compound; space group; system; method; remark; result
monoclinic Al₂PAs; No. 12; neutral vacant aluminum site (next to 2 Al, 2 As and 4 P), 32-atom cell; r²SCAN; -; "average nearest-neighbor outward relaxation at the defect site -0.063 Å; maximum change in position of a host atom 0.404 Å"
hexagonal SrPt₃Si₂ (10-10); No. 194; 10.9 Å film; HSE; -; density of states N(E) averaged over approximately EF ± 0.2 eV 0.398 states/eV per atom
ZrSn3S7Se; Pm; neutral S vacancy (site 3 of 7), 36-atom cell, from the pure elements; r2SCAN+D3(BJ); -; formation energy E_f 1.98 eV
CaLa2Cu2Al7; C2/m; neutral Cu-on-La antisite, 36-atom cell, from the pure elements; HSE; doubtful: it includes the strain energy of another functional's geometry; formation energy E_f 2.07 eV
rhombohedral Li₂SrAg₂P₂ (10-11); No. 166; 7.4 Å film; GGA-PBEsol; -; VBM depth below vacuum 3.38 eV
cubic La₆Ga₂NO; No. 225; neutral vacant gallium site, 30-atom cell; r²SCAN; -; "average nearest-neighbor outward relaxation at the defect site 0.048 Å; maximum change in position of a host atom 0.072 Å"
orthorhombic LuBiO₃; No. 62; -; SevenNet-0+D3(BJ) (machine-learned potential); -; lowest optical phonon frequency at Γ (imaginary shown as negative) 52.65 1/cm
rhombohedral Ag₁₂In₆Sn; No. 148; -; r²SCAN; -; "unit-cell parameter a 12.29 Å; unit cell dimension c 8.937 Å"